{"formula": "Mg4Mn5(AsO4)6", "sg": "I-4", "case": "element: Mg", "xc": "r²SCAN+U", "mean binding energy of magnesium in the compound [eV per atom]": 7.28, "average voltage for full Mg extraction [V]": 3.64, "Mg-induced volumetric strain with respect to the empty framework [%]": 20.5, "energy of the fully Mg-extracted structure relative to competing phases [meV atom⁻¹]": 128, "average deinsertion voltage V_av (100% of Mg removed) [V]": 3.64}